## SrRhZn(100) surface (P4/nmm, No. 129), film thickness 4.5 Å
DFT-r2SCAN results
remark: doubtful
DOS near EF (about ±0.2 eV): 0.586 states/eV per atom

## BaZnIn3(100) surface (I4mm, No. 107), film thickness 4.7 Å
r²SCAN+rVV10 results
DOS near EF (about ±0.2 eV): 0.524 states/eV per atom

## La2WMoC3(010) surface (Cm, No. 8), film thickness 6.8 Å
DFT-PBEsol results
DOS near EF (about ±0.2 eV): 0.598 states/eV per atom

## YbZnSn(10-10) surface (P63mc, No. 186), film thickness 11.9 Å
DFT-r2SCAN results
remark: doubtful
DOS near EF (about ±0.2 eV): 2.843 states/eV per atom